First-principles data

We ran HSE06 on B3 beryllium sulphide and found that its magnetization M is 0.0 μB per atom. When Mn5F6 (P-31m) is calculated with r2SCAN+U, the magnetization M is 0.5 μB per atom. When Li2MnSiO4 (lithium manganese orthosilicate) (Pc) is calculated with PBE, the magnetization M is 0.0 μB per atom. When Cs2CoO3 (C2) is calculated with r2SCAN+U (remark: the magnetic order is undecided), the magnetization M is 0.5 μB per atom. We ran r²SCAN on BeHF (P-4) and found that its magnetization M is 0.0 μB per atom. When Gd3Sc2S7 (C2/m) is calculated with r²SCAN, the magnetization M is 0.6 μB per atom. We ran r2SCAN+rVV10 on AgInCr2Te4 (I-42m) and found that its magnetization M is 1.0 μB per atom. We ran HSE06 on Sm4MnFe3O12 (P21/c) (remark: 4f moments left out) and found that its magnetization M is 0.0 μB per atom. We ran r²SCAN on La2Al3I12Cl3 (P21) and found that its magnetization M is 0.0 μB per atom. We ran r²SCAN on Sc2MnFeNi8 (P-4m2) and found that its magnetization M is 0.8 μB per atom. When SiHIF2 (P-1) is calculated with r2SCAN+D4, the magnetization M is 0.0 μB per atom. We ran HSEsol on PdHfSe2 (P-3m1) and found that its magnetization M is 0.0 μB per atom. We ran r2SCAN+rVV10 on BaMgTeSe (P63mc) and found that its magnetization M is 0.0 μB per atom. We ran r²SCAN on K3Ag3Bi2 (R-3m) and found that its magnetization M is 0.0 μB per atom. We ran r²SCAN on Cu4NiO5 (C2/m) and found that its magnetization M is 0.0 μB per atom. When Ce3TiBi5 (P63/mcm) is calculated with r2SCAN+rVV10 (remark: the magnetic order is undecided), the magnetization M is 0.4 μB per atom.